Simulation summary

With HSE06, we obtain for a (100)-oriented HfTi$_2$N$_2$ surface (Immm, No. 71) (6.2 Å thick film) (remark: doubtful: it includes the strain energy of another functional's geometry) a specific surface energy of 2.96 J/m^2. Calculations on a (001)-oriented UMoC$_2$ surface (Pnma, No. 62) (5.5 Å thick film) with r²SCAN yield a specific surface energy of 3.09 J/m^2. Calculations on a (010)-oriented Zr$_2$Co$_2$Al surface (Immm, No. 71) (15.6 Å thick film) with HISS (remark: doubtful: it includes the strain energy of another functional's geometry) yield a specific surface energy of 2.23 J/m^2. With HSEsol, we obtain for the (010) surface of Rb2AgTaS4 (Fddd) (13.5 Å film) (remark: doubtful: it includes the strain energy of another functional's geometry) a specific surface energy of 0.19 J/m^2. Calculations on the (110) surface of MgHfNiCu (F-43m) (8.8 Å film) with r²SCAN yield a specific surface energy of 1.66 J/m^2. Calculations on a (100)-oriented Zr$_2$PdH$_2$ surface (I4/mmm, No. 139) (7.9 Å thick film) with HSE06 (remark: doubtful: it includes the strain energy of another functional's geometry) yield a specific surface energy of 1.76 J/m^2. Calculations on a (100)-oriented Zr$_8$Cu surface (I4/mmm, No. 139) (9.5 Å thick film) with PET-OMat-S (machine-learned potential) yield a specific surface energy of 1.66 J/m^2. Calculations on a (001)-oriented CoCu$_2$Al$_8$ surface (C2/m, No. 12) (9.9 Å thick film) with GGA-PBEsol yield a specific surface energy of 1.20 J/m^2. Calculations on a (11-20)-oriented SrCuGe surface (P-6m2, No. 187) (8.3 Å thick film) with GGA-PBEsol yield a specific surface energy of 1.03 J/m^2. Calculations on a (100)-oriented Hg$_3$STe$_2$ surface (Cmc2$_1$, No. 36) (6.7 Å thick film) with HSE06 (remark: doubtful: it includes the strain energy of another functional's geometry) yield a specific surface energy of 0.11 J/m^2. With BLYP+D3, we obtain for a (100)-oriented silver thioarsenate surface (Pmn2$_1$, No. 31) (15.5 Å thick film) (remark: doubtful: it includes the strain energy of another functional's geometry) a specific surface energy of 0.71 J/m^2. With vdW-DF3-opt2, we obtain for a (100)-oriented ordered Hf$_{0.5}$Zr$_{2.5}$C$_2$ surface (C2/m, No. 12) (20.8 Å thick film) (remark: doubtful: it includes the strain energy of another functional's geometry) a specific surface energy of 1.68 J/m^2. Calculations on a (100)-oriented SrPt$_2$ZnGe surface (I-4m2, No. 119) (10.8 Å thick film) with PET-OMAD-S (machine-learned potential) yield a specific surface energy of 1.00 J/m^2. With GGA-PBEsol, we obtain for a (110)-oriented rutile lead(IV) oxide surface (7.1 Å thick film) a specific surface energy of 0.66 J/m^2. With r²SCAN, we obtain for a (110)-oriented Zr$_3$TiMo$_2$N$_6$ surface (C2/m, No. 12) (8.9 Å thick film) a specific surface energy of 1.43 J/m^2. Calculations on a (101)-oriented HfTaGe surface (P4/nmm, No. 129) (10.2 Å thick film) with HSE06 (remark: doubtful: it includes the strain energy of another functional's geometry) yield a specific surface energy of 2.94 J/m^2. With r²SCAN, we obtain for a (010)-oriented AuCuF$_6$ surface (P2$_1$/c, No. 14) (11.0 Å thick film) a specific surface energy of 0.50 J/m^2. With r²SCAN, we obtain for a (100)-oriented Cs$_2$RbMnO$_4$ surface (Imm2, No. 44) (15.7 Å thick film) a specific surface energy of 0.35 J/m^2. Calculations on the (101) surface plane of Bi2IrSc4 (I4/mcm, tetragonal) (12.3 Å film) with MACE-MPA-0 (machine-learned potential) yield a specific surface energy of 0.95 J/m^2. Calculations on a (100)-oriented LaPtGa$_2$ surface (Cmcm, No. 63) (8.7 Å thick film) with r²SCAN yield a specific surface energy of 1.23 J/m^2. Calculations on the (100) surface of BeCd4Te5 (Imm2) (8.9 Å film) with r2SCAN+D3(BJ)+SOC (remark: doubtful: it includes the strain energy of another functional's geometry) yield a specific surface energy of 0.36 J/m^2. With GGA-PBEsol, we obtain for a (110)-oriented potassium hydrogen selenite surface (P-1, No. 2) (10.0 Å thick film) a specific surface energy of 0.21 J/m^2. Calculations on a (100)-oriented Hf$_2$Co$_2$In surface (P4/mbm, No. 127) (10.6 Å thick film) with HSEsol (remark: doubtful: it includes the strain energy of another functional's geometry) yield a specific surface energy of 2.10 J/m^2. Calculations on a (110)-oriented TlPS$_3$ surface (Immm, No. 71) (15.4 Å thick film) with HSE06 yield a specific surface energy of 0.03 J/m^2. Calculations on a (010)-oriented CdHgZn$_3$Te$_5$ surface (Cm, No. 8) (4.4 Å thick film) with PET-OMAD-S (machine-learned potential) yield a specific surface energy of 0.23 J/m^2. With GGA-PBEsol, we obtain for the (110) surface of CdSiN2 (I-42d) (10.1 Å film) a specific surface energy of 1.95 J/m^2. With LDA, we obtain for the (001) surface of MnNi2 (I41/amd) (21.5 Å film) (remark: doubtful: it includes the strain energy of another functional's geometry) a specific surface energy of 2.66 J/m^2. Calculations on a (10-10)-oriented VMoSi surface (P-62m, No. 189) (17.2 Å thick film) with r2SCAN+SOC (remark: doubtful: it includes the strain energy of another functional's geometry) yield a specific surface energy of 2.61 J/m^2. Calculations on a (100)-oriented TiTaSi surface (P4/nmm, No. 129) (10.7 Å thick film) with HSE06 (remark: doubtful: it includes the strain energy of another functional's geometry) yield a specific surface energy of 2.58 J/m^2. With r²SCAN, we obtain for a (001)-oriented SrAuSn$_2$ surface (Cmcm, No. 63) (4.6 Å thick film) a specific surface energy of 0.65 J/m^2. Calculations on a (10-10)-oriented KRhSe$_2$ surface (P-3m1, No. 164) (13.2 Å thick film) with HSE06 yield a specific surface energy of 0.47 J/m^2. Calculations on a (11-20)-oriented YScCSe surface (P6$_3$mc, No. 186) (7.2 Å thick film) with PET-OMat-S (machine-learned potential) yield a specific surface energy of 1.15 J/m^2.